Simulation summary

## Mn2Cd2N (Cmmm)
DFT-PBE results
lattice constant a: 5.452 Å
lattice constant b: 5.610 Å
lattice constant c: 5.078 Å
density: 7.456 g/cm³
mean distance to the nearest neighbour: 2.226 Å

## rhombohedral AlIn$_4$N$_3$P$_2$ (R3m)
DFT-PBE results
lattice constant a: 3.708 Å
lattice constant c: 46.82 Å
density: 5.274 g/cm³
mean distance to the nearest neighbour: 2.212 Å

## trigonal Zn$_2$Hg$_2$S$_3$Se (P3m1)
DFT-PBEsol results
lattice constant a: 3.989 Å
lattice constant c: 13.37 Å
density: 6.373 g/cm³
mean distance to the nearest neighbour: 2.422 Å

## orthorhombic BC$_2$N (P222$_1$), at a pressure of 6 GPa
DFT-PBE results
lattice constant a: 3.583 Å
lattice constant b: 3.632 Å
lattice constant c: 3.589 Å
density: 3.473 g/cm³
mean distance to the nearest neighbour: 1.548 Å
shortest distance from C to its first shell of neighbours: 1.534 Å

## monoclinic AlNiF$_5$ (C2/m)
DFT-PBEsol results
lattice constant a: 7.049 Å
lattice constant b: 7.381 Å
lattice constant c: 3.500 Å
density: 3.796 g/cm³
mean distance to the nearest neighbour: 1.810 Å
β of the conventional cell: 119.8 °

## monoclinic ordered W$_{0.75}$Mo$_{0.25}$Te$_2$ (Pm)
PBE+D3(BJ) results
lattice constant a: 6.282 Å
lattice constant b: 3.487 Å
lattice constant c: 13.47 Å
density: 9.388 g/cm³
mean distance to the nearest neighbour: 2.742 Å
β of the conventional cell: 90.05 °

## hcp Ti, +1.6% (0001) biaxial strain
DFT-PBEsol results
lattice constant a: 2.943 Å
lattice constant c: 4.518 Å
density: 4.691 g/cm³
mean distance to the nearest neighbour: 2.827 Å
shortest distance from Ti to its first shell of neighbours: 2.827 Å
longest distance from Ti to its first shell of neighbours: 2.943 Å
experiment: unstrained Ti (α (hcp), P63/mmc): density = 4.54 g/cm³ (293 K); unstrained Ti (α, hexagonal, P63/mmc): a = 2.95 Å

## Hg2ZnTe3 (Imm2), +1% uniaxial strain along [010]
DFT-PBE results
lattice constant a: 4.590 Å
lattice constant b: 13.90 Å
lattice constant c: 6.465 Å
density: 6.840 g/cm³
mean distance to the nearest neighbour: 2.752 Å
shortest distance from Te to its first shell of neighbours: 2.683 Å

## rhombohedral Ga$_7$N$_4$P$_3$ (R3m), uniaxial [0001] strain of +1%
DFT-PBEsol results
lattice constant a: 3.450 Å
lattice constant c: 60.67 Å
density: 5.073 g/cm³
mean distance to the nearest neighbour: 2.065 Å
shortest distance from P to its first shell of neighbours: 2.238 Å
longest distance from P to its first shell of neighbours: 2.370 Å

## orthorhombic PtCoFe (Imm2), uniaxial [010] strain of +1%
DFT-PBEsol results
lattice constant a: 2.624 Å
lattice constant b: 3.603 Å
lattice constant c: 7.900 Å
density: 13.78 g/cm³
mean distance to the nearest neighbour: 2.559 Å
shortest distance from Pt to its first shell of neighbours: 2.584 Å

## orthorhombic PbRbI$_2$Br (Pmmm), at 1.5 GPa, starting from Pmmm
DFT-r2SCAN results
lattice constant a: 4.363 Å
lattice constant b: 5.714 Å
lattice constant c: 8.340 Å
density: 5.002 g/cm³
mean distance to the nearest neighbour: 3.230 Å
shortest distance from Pb to another atom: 2.857 Å

## hexagonal Be (P6$_3$/mmc), +1.6% (0001) biaxial strain
DFT-PBEsol results
lattice constant a: 2.293 Å
lattice constant c: 3.560 Å
density: 1.846 g/cm³
mean distance to the nearest neighbour: 2.218 Å
shortest distance from Be to its first shell of neighbours: 2.218 Å
longest distance from Be to its first shell of neighbours: 2.293 Å
experiment: unstrained Be (P63/mmc): density = 1850 kg/m³ (at STP); unstrained Be (hcp, P63/mmc): a = 2.285, c = 3.583 Å

## hexagonal MoVS$_2$Se$_2$ (P$\bar{6}$m2), +0.8% (0001) biaxial strain
PBE+D3(BJ) results
lattice constant a: 3.232 Å
lattice constant c: 12.22 Å
density: 5.542 g/cm³
mean distance to the nearest neighbour: 2.442 Å
shortest distance from Se to its first shell of neighbours: 2.467 Å
longest distance from Se to its first shell of neighbours: 2.467 Å

## monoclinic ordered Hf$_{0.5}$Ti$_{0.5}$O$_2$ (P2$_1$/m)
DFT-PBEsol results
lattice constant a: 5.605 Å
lattice constant b: 3.339 Å
lattice constant c: 7.180 Å
density: 7.634 g/cm³
mean distance to the nearest neighbour: 1.970 Å
β of the conventional cell: 110.0 °
experiment: Hf0.5Ti0.5O2 (Pbcn): density = 7.21 g/cm³

## rhombohedral ordered PbS$_{0.5}$Se$_{0.5}$ (R$\bar{3}$m)
DFT-PBE results
lattice constant a: 4.322 Å
lattice constant c: 21.18 Å
density: 7.641 g/cm³
mean distance to the nearest neighbour: 3.037 Å

## GaTe, ultrathin sheet
DFT-PBE results
lattice constant a: 4.132 Å
mean distance to the nearest neighbour: 2.587 Å
height between the outermost atoms: 5.019 Å
shortest distance from Ga to its first shell of neighbours: 2.470 Å
longest distance from Ga to its first shell of neighbours: 2.705 Å